First-principles data

Mo₂ZnN (space group P6₃/mmc), (20-21) facet
functional: PBEsol
surface energy: 2.11 J/m²

Nb₅Re₃ (space group Im-3m), (321) facet
functional: r²SCAN
surface energy: 3.20 J/m²

K₂TlBiSe₃ (space group P2₁3), (111) facet
functional: r2SCAN+rVV10
surface energy: 0.33 J/m²

Mg₂MoO₅ (space group C2/m), (100) facet
functional: r²SCAN
surface energy: 0.52 J/m²

FeGe2 (space group I4/mcm), (110) surface
functional: r²SCAN
surface energy: 1.11 J/m²

C15 HfCo2 (space group Fd-3m), (311) surface
functional: r²SCAN
surface energy: 2.53 J/m²

LuNi₄Sn (space group F-43m), (331) facet, non-spin-polarized
functional: r²SCAN
surface energy: 1.78 J/m²

Sr2CaO3 (space group Fddd), (102) surface
functional: r2SCAN+rVV10
surface energy: 0.97 J/m²

FeSn2 (space group I4/mcm), (110) surface
functional: r²SCAN
surface energy: 0.78 J/m²

In₁₆SnSe₈S₁₅ (space group Cm), (010) facet
functional: r²SCAN
remark: perhaps lowered by a distortion
surface energy: 0.35 J/m²

Li4MgO3 (space group R-3m), (10-14) surface
functional: r²SCAN
surface energy: 0.78 J/m²

CsNbTeO₆ (space group P4₁22), (210) facet
functional: r²SCAN
surface energy: 0.99 J/m²

PdAuBi (space group P6₃/mmc), (10-12) facet
functional: r2SCAN+rVV10
surface energy: 0.65 J/m²

TiTaVIr₃Ge₂Bi (space group Cm), (100) facet
functional: r²SCAN
remark: may be polar
surface energy: 1.66 J/m²

MnCr₂O₅ (space group Cmcm), (131) facet
functional: r2SCAN+rVV10
surface energy: 1.53 J/m²

Ag₃CdAl₂ (space group P3m1), (10-10) facet
functional: r²SCAN
surface energy: 0.79 J/m²

Hf9N8Te8 (space group Pmm2), (001) surface
functional: r²SCAN
surface energy: 0.12 J/m²

KTlAl₂As₄S₁₀ (space group P1), (21-1) facet
functional: r²SCAN
surface energy: 0.36 J/m²

SrIr₂As₂ (space group I4/mmm), (105) facet
functional: r2SCAN+rVV10
surface energy: 0.88 J/m²

Cs2Cu3Au3S4 (space group Cm), (010) surface
functional: r2SCAN+rVV10
surface energy: 0.37 J/m²

Be₁₁PtSe₁₂ (space group Pmna), (301) facet
functional: r²SCAN
remark: perhaps lowered by a distortion
surface energy: 0.31 J/m²

C15 TiCr₂, (111) facet, non-spin-polarized
functional: r²SCAN
surface energy: 3.41 J/m²

Zr₅As₃O (space group P6₃/mcm), (10-12) facet
functional: r²SCAN
surface energy: 1.32 J/m²

YRh₃O₆ (space group P2₁2₁2₁), (001) facet
functional: r²SCAN
surface energy: 1.73 J/m²